At the r2SCAN level, La2Au6In (space group P-3m1) shows a plasma frequency of 4.32 eV, an RMS Fermi velocity of 5.94 ×10⁵ m/s, a ρλ of 17.6 ×10⁻¹⁶ Ω m², a smallest principal plasma frequency of 3.93 eV, a highest plasma frequency ω$_p$ in any direction of 4.50 eV and a resistivity scaling figure of merit ρλ for the best axis of 17.1 ×10⁻¹⁶ Ω m².

According to r2SCAN, Mg$_3$Al (space group I4/mmm) has a plasma frequency of 7.98 eV, an RMS Fermi velocity of 11.6 ×10⁵ m/s, a ρλ of 9.27 ×10⁻¹⁶ Ω m², a smallest principal plasma frequency of 7.94 eV, a highest plasma frequency ω$_p$ in any direction of 8.04 eV and a resistivity scaling figure of merit ρλ for the best axis of 9.21 ×10⁻¹⁶ Ω m².

According to r2SCAN, U$_3$Co$_3$Sb$_4$ (space group I-43d) has a plasma frequency of 0.38 eV, an RMS Fermi velocity of 0.73 ×10⁵ m/s, a ρλ of 276 ×10⁻¹⁶ Ω m² and a spin polarization of the current of 100 %.

At the r2SCAN level, CaScAl (space group P63/mmc) shows a plasma frequency of 1.74 eV, an RMS Fermi velocity of 3.67 ×10⁵ m/s, a ρλ of 63.6 ×10⁻¹⁶ Ω m², a smallest principal plasma frequency of 1.64 eV, a highest plasma frequency ω$_p$ in any direction of 1.92 eV and a resistivity scaling figure of merit ρλ for the best axis of 54.7 ×10⁻¹⁶ Ω m².

At the r2SCAN level, Hf4ZnAl (space group C2/m) shows a plasma frequency of 3.90 eV, an RMS Fermi velocity of 4.59 ×10⁵ m/s, a ρλ of 15.8 ×10⁻¹⁶ Ω m², a smallest principal plasma frequency of 2.59 eV, a highest plasma frequency ω$_p$ in any direction of 4.63 eV and a resistivity scaling figure of merit ρλ for the best axis of 11.2 ×10⁻¹⁶ Ω m².

According to r2SCAN, Sc$_2$V$_4$Cu$_3$C$_3$ (space group C2/c) has a plasma frequency of 2.69 eV, an RMS Fermi velocity of 2.09 ×10⁵ m/s, a ρλ of 15.1 ×10⁻¹⁶ Ω m², a smallest principal plasma frequency of 2.29 eV, a highest plasma frequency ω$_p$ in any direction of 3.01 eV and a resistivity scaling figure of merit ρλ for the best axis of 12.4 ×10⁻¹⁶ Ω m².

According to r2SCAN, Ca$_3$Cu$_4$Ga$_4$ (space group I-43m) has a plasma frequency of 3.92 eV, an RMS Fermi velocity of 4.84 ×10⁵ m/s and a ρλ of 16.9 ×10⁻¹⁶ Ω m².

At the r2SCAN level, LaRhAs (space group P6$_3$/mmc) shows a plasma frequency of 4.16 eV, an RMS Fermi velocity of 4.27 ×10⁵ m/s, a ρλ of 13.9 ×10⁻¹⁶ Ω m², a smallest principal plasma frequency of 1.43 eV, a highest plasma frequency ω$_p$ in any direction of 4.99 eV and a resistivity scaling figure of merit ρλ for the best axis of 9.83 ×10⁻¹⁶ Ω m².